Simulation summary

Compound, System, Method, Remark, Result
the reaction chd* → cyclo[CH2CHCHCHCHCH]* + H* on Mo(110) precovered with 2.3 (Cp) per nm², "1.75 nm² cell, chd: 1,3-cyclohexadiene", rev-vdW-DF2, this method missed its lab check on clean surfaces' barriers, activation barrier from the adsorbed reactant 0.18 eV
the reaction CH3CHCHC* → CH2CHCHC* + H* on Rh(100), -, RPBE//rev-vdW-DF2, -, activation barrier from the adsorbed reactant 0.84 eV
surface reaction Si2H6(ads) → SiH3SiH2(ads) + H(ads) on Ni/Si-terminated NiSi(111) initially covered with PF3 at 2.6 per nm², A = 1.16 nm², rev-vdW-DF2, "this method missed its lab check on clean surfaces' barriers; the layer rearranges into a higher form than its reference, and a lower one may exist", activation barrier from the adsorbed reactant 0.41 eV; reverse activation barrier from the separately adsorbed products 1.66 eV
the reaction CH3NC(CH3)NCH2* → CH3NC(CH3)NCH* + H* on Cu(111), -, optB88-vdW//rev-vdW-DF2, the same calculation in rev-vdW-DF2 missed its lab check, activation barrier from the adsorbed reactant 1.23 eV; energy of the transition state relative to the gas-phase reactant -0.33 eV
reaction TiCpCl3* → TiCl3* + (Cp)* on Si-terminated C54-TiSi2(111) precovered with 17.6 Ti per nm², A = 1.36 nm², RPBE//rev-vdW-DF2, the program warned about an electronic state; an adsorbed state may be short-lived; it may split as it lands; DFT didn't follow the whole path, activation barrier from the adsorbed reactant 0.91 eV
the reaction CH3CHCH2* → CH2CHCH2* + H* on Si-terminated PtSi(011) (axes b < a < c) precovered with 15.8 Si per nm², 1.58 nm² cell, RPBE//rev-vdW-DF2, "the surface itself rearranges; the barrier may be too high, as the path starts above the reactants' lowest state; the search may have missed a lower arrangement of the layer", activation barrier from the adsorbed reactant 1.81 eV
dissociation of adsorbed CH3CH2OH into adsorbed CH3CH2O and H on CO-precovered Ir(111) (7.8 CO per nm²), A = 1.03 nm², rev-vdW-DF2, "this method missed its lab check on clean surfaces' barriers; the layer rearranges into a higher form than its reference, and a lower one may exist", "activation barrier from the adsorbed reactant 0.74 eV; reverse activation barrier from the separately adsorbed products 0.56 eV; energy of the transition state less that on the clean surface, both relative to the gas 0.27 eV"
reaction CH3C(O)CHC(CH2)O* → CH3C(O)CHCCH2* + O* on Si-terminated IrSi(011) (axes b < a < c) precovered with 2.5 OH per nm², A = 1.57 nm², optB88-vdW//rev-vdW-DF2, the same calculation in rev-vdW-DF2 missed its lab check on clean surfaces' barriers, "activation barrier from the adsorbed reactant 1.10 eV; reverse activation barrier from the separately adsorbed products 0.37 eV; energy of the transition state less that on the clean surface, both relative to the gas -0.16 eV"
elementary step HfH(NH2)Cl2* → Hf(NH2)Cl2* + H* at the Hf/N-terminated (100) surface of HfN, -, r2SCAN+rVV10//rev-vdW-DF2, the same calculation in rev-vdW-DF2 missed its lab check, activation barrier from the adsorbed reactant 1.56 eV
SiH2N(CH3)2–H bond-breaking step SiH3N(CH3)2* → SiH2N(CH3)2* + H* on Si-terminated CoSi2(111) with 3.4 acac nm⁻² preadsorbed, "1.49 nm² cell, acac: acetylacetonate", r2SCAN+rVV10//rev-vdW-DF2, "the same calculation in rev-vdW-DF2 missed its lab check on clean surfaces' barriers; the surface itself rearranges; the layer rearranges into a lower form than its reference; an adsorbed state may be short-lived; it may split as it lands; the layer has a lower arrangement that the search missed; counts from the reactant's rearranged layer; the top may be too high, as its layer is in a higher form than the reactant's", activation barrier from the adsorbed reactant 1.52 eV
"CH3CH(CH3)OH* → CH3CH(CH2)OH* + H* on Ru(0001) with 1.9 nm⁻² of preadsorbed 1,3-cyclohexadiene", "1.59 nm² cell, chd: 1,3-cyclohexadiene", RPBE//rev-vdW-DF2, "the reactant is unbound in this method, so this means little", activation barrier from the adsorbed reactant 1.08 eV
the reaction CHNH2* → CHNH* + H* on Al-terminated D023-ZrAl3(110), -, r2SCAN+rVV10//rev-vdW-DF2, the same calculation in rev-vdW-DF2 missed its lab check, activation barrier from the adsorbed reactant 1.05 eV
"AlCl4* → AlCl3* + Cl* on η2-CuAl(001) (Al/Cu-terminated, axis convention b < c < a)", -, optB88-vdW//rev-vdW-DF2, the same calculation in rev-vdW-DF2 missed its lab check, activation barrier from the adsorbed reactant 0.03 eV
the reaction Al(N(CH3)2)2(EtCp)* → Al(N(CH3)2)2* + (EtCp)* on Al/Ir-terminated IrAl(110), -, r2SCAN+rVV10//rev-vdW-DF2, "the same calculation in rev-vdW-DF2 missed its lab check; an adsorbate's ring lies on the surface, and has nearly left its metal", activation barrier from the adsorbed reactant 0.81 eV
*AlH(CH3)Cl → *AlHCl + *CH3 on the Al-terminated (100) facet of NiAl, -, rev-vdW-DF2, this method missed its lab check, activation barrier from the adsorbed reactant 0.48 eV; energy of the transition state relative to the gas-phase reactant -2.06 eV
reaction Co(CO)4* → Co(CO)3* + CO* on Co/Si-terminated CoSi(100) precovered with 3.4 CO per nm², A = 1.17 nm², r2SCAN+rVV10//rev-vdW-DF2, "the same calculation in rev-vdW-DF2 missed its lab check on clean surfaces' barriers; it may split as it lands; only an estimate, as no saddle converged; the slab's lower magnetic state isn't used", activation barrier from the adsorbed reactant 0.19 eV
*PH3 → *PH2 + *H on Mo5Si3(110) (Si-terminated), -, r2SCAN+rVV10//rev-vdW-DF2, the same calculation in rev-vdW-DF2 missed its lab check, activation barrier from the adsorbed reactant 0.04 eV; energy of the transition state relative to the gas-phase reactant -1.52 eV
the reaction CNC(CH3)NC* → CNC(CH2)NC* + H* on Ni(111), -, rev-vdW-DF2, this method missed its lab check, activation barrier from the adsorbed reactant 1.73 eV
Al(N(CH3)2)F* decomposition to AlF* and N(CH3)2* on the Al termination of Ni2Al3(10-11), -, rev-vdW-DF2, this method missed its lab check, activation barrier from the adsorbed reactant 0.79 eV
the reaction Cu(hfac)(vtms)* → Cu(vtms)* + hfac* on Al-terminated θ-CuAl2(001) precovered with 1.6 hfac per nm², "1.83 nm² cell, hfac: hexafluoroacetylacetonate, vtms: vinyltrimethylsilane, SiC5H12", optB88-vdW//rev-vdW-DF2, "the same calculation in rev-vdW-DF2 missed its lab check on clean surfaces' barriers; the surface itself rearranges; the layer rearranges into a higher form than its reference, and a lower one may exist", activation barrier from the adsorbed reactant 0.99 eV
"surface CH3C(C)NCCHN splitting into CH3C(C)NC and HCN, all adsorbed, on Al/Co-terminated CoAl(110) precovered with 2.2 I per nm²", A = 0.91 nm², RPBE//rev-vdW-DF2, "the barrier may be too high, as the path starts above the reactants' lowest state; the program warned about an electronic state", "activation barrier from the adsorbed reactant 1.28 eV; reverse activation barrier from the separately adsorbed products 1.97 eV; energy of the transition state less that on the clean surface, both relative to the gas 0.27 eV"
the reaction AlH(CH3)F* → AlHF* + CH3* on Al/Ru-terminated RuAl(110), -, rev-vdW-DF2, "this method missed its lab check; only an estimate, as no saddle converged", activation barrier from the adsorbed reactant 0.13 eV; energy of the transition state relative to the gas-phase reactant -2.65 eV
reaction Ni(CH2CHCH2)(Cp)* → Ni(CH2CCH2)(Cp)* + H* on Si-terminated NiSi2(111) precovered with 5.2 H per nm², A = 1.15 nm², optB88-vdW//rev-vdW-DF2, the same calculation in rev-vdW-DF2 missed its lab check on clean surfaces' barriers; the saddle is mainly another motion than the bond's breaking, activation barrier from the adsorbed reactant 1.33 eV; energy of the transition state relative to the gas-phase reactant -0.33 eV
the reaction Si2Cl6* → SiCl2SiCl3* + Cl* on Si-terminated tetragonal MoSi2(112) precovered with 3.2 N(CH3)2 per nm², 1.24 nm² cell, optB88-vdW//rev-vdW-DF2, "the same calculation in rev-vdW-DF2 missed its lab check on clean surfaces' barriers; the barrier may be too low, as DFT didn't follow the whole path", activation barrier from the adsorbed reactant 0.86 eV; energy of the transition state relative to the gas-phase reactant 0.05 eV